When B2 ScAl (Pm-3m) is calculated with optB88-vdW//rev-vdW-DF2 (remark: not checked against measurements), the Δ_fG at T = 200 °C within the harmonic approximation is -0.464 eV per atom, the Δ_fG at T = 300 °C within the harmonic approximation is -0.460 eV per atom and the Δ_fG at T = 400 °C within the harmonic approximation is -0.457 eV per atom.

When tungsten hexafluoride (Pnma) is calculated with r²SCAN+rVV10//rev-vdW-DF2 (remark: not checked against measurements; has imaginary modes), the harmonic formation free energy at 200 °C relative to solid W and gaseous F₂ at 1 bar is -2.584 eV per atom, the harmonic formation free energy at 300 °C relative to solid W and gaseous F₂ at 1 bar is -2.523 eV per atom and the harmonic formation free energy at 400 °C relative to solid W and gaseous F₂ at 1 bar is -2.462 eV per atom.

We ran optB88-vdW//rev-vdW-DF2 on C15 ScAl₂ (Fd-3m) (remark: not checked against measurements) and found that its Δ_fG at T = 200 °C within the harmonic approximation is -0.483 eV per atom, its Δ_fG at T = 300 °C within the harmonic approximation is -0.478 eV per atom and its Δ_fG at T = 400 °C within the harmonic approximation is -0.473 eV per atom.

When rock-salt zirconium monocarbide (Fm-3m) is calculated with rev-vdW-DF2 (remark: not checked against measurements), the Δ_fG at T = 200 °C within the harmonic approximation is -0.959 eV per atom, the Δ_fG at T = 300 °C within the harmonic approximation is -0.955 eV per atom and the Δ_fG at T = 400 °C within the harmonic approximation is -0.951 eV per atom.